Computed values

Ta2NbVN4 (space group Pmm2), C substituting for N (next to 1 Nb, 3 Ta and 2 V), 1 in 16 by r2SCAN meta-GGA => energy of substitution 1.9 eV
BaMgH4 (space group Cmcm), bismuth-for-magnesium substitution, 1 in every 8 substituted by HSE06 hybrid DFT (remark: doubtful: it includes the strain energy of another functional's geometry) => energy of substitution 3.9 eV
GeSiN2O (space group Pc), carbon-for-nitrogen substitution (site 1 of 4), 1 in every 16 substituted by DFT (PBEsol) => energy of substitution 3.4 eV
Ba3ScHf2O9 (space group P-3m1), niobium-for-hafnium substitution, 1 in every 4 substituted by PET-OMAD-S (machine-learned potential) => energy of substitution -0.9 eV